crystal	space group	case	method	remark	highest zone-center phonon frequency [cm⁻¹]
Fe$_3$PbSn$_2$	P6/mmm	-	HSE12s	not the ground state; doubtful; without LO-TO splitting	233
Ca3Sn2PbTe6	C2/m	-0.5% biaxial strain in the (001) plane	PBEsol	without LO-TO splitting	171
Ag$_3$RbS$_2$	P$\bar{4}$m2	pressurized to 0.5 GPa	LDA	without LO-TO splitting	281
GaSiO$_3$	P$\bar{3}$1m	[0001], [11$\bar{2}$0] shear strain component = +1.5%	PBEsol	without LO-TO splitting	799
Ga$_5$Al$_3$P$_5$As$_3$	P3m1	-	r2SCAN	without LO-TO splitting	456
SrAuCuSi2	I-4m2	-	PET-OMAD-S (machine-learned potential)	without LO-TO splitting	371
L12 CrNi$_3$	-	ε_[001] = +2%, uniaxial	r2SCAN	without LO-TO splitting	289
FrKF$_2$	R$\bar{3}$m	(0001) in-plane biaxial strain of -3.6%, no out-of-plane cell relaxation	r2SCAN	without LO-TO splitting	266
Zr2MoAu	Fm-3m	+1% biaxial strain in the (001) plane	PBEsol	without LO-TO splitting	195
Ba$_5$OSe$_4$	Immm	-	r2SCAN	without LO-TO splitting	230
CaMg$_2$P$_2$	P$\bar{3}$m1	ε_[0001] = -3.6%, uniaxial	PET-OMat-S (machine-learned potential)	without LO-TO splitting	315
ZrHfAg	P4/nmm	-	HSE06	without LO-TO splitting	178
NS$_2$	Im$\bar{3}$	-	LDA	without LO-TO splitting	1265
GaAuBi$_2$	R3m	pressurized to 6 GPa	r2SCAN	without LO-TO splitting	205
In3Al2As3Sb2	R3m	+3% biaxial strain in the (10-10) plane	r2SCAN	without LO-TO splitting	338
CMoN2Nb3	Imm2	-	PET-MAD-S 1.6 (machine-learned potential)	without LO-TO splitting	666
CsAgBr$_2$	P4/nmm	-	PBEsol	without LO-TO splitting	164
MgZn$_2$S$_2$Se	I$\bar{4}$m2	-	LDA	without LO-TO splitting	382
ordered Mg$_{0.8}$Zn$_{0.2}$O	I4/m	-	PET-MAD-S 1.6 (machine-learned potential)	without LO-TO splitting	530
MnRe$_3$Ga$_4$Si$_4$	I4mm	-	PBEsol	without LO-TO splitting	444
ordered Sn$_{0.125}$Ge$_{0.25}$Si$_{0.625}$	I$\bar{4}$2m	-	r2SCAN	without LO-TO splitting	483
Ag3Au5	Amm2	-	PBEsol	without LO-TO splitting	171
L10 NiFe	-	ε_[100] = -1.5%, uniaxial	optPBE-vdW	without LO-TO splitting	282
BaSrAuBi	F$\bar{4}$3m	-	LDA	without LO-TO splitting	104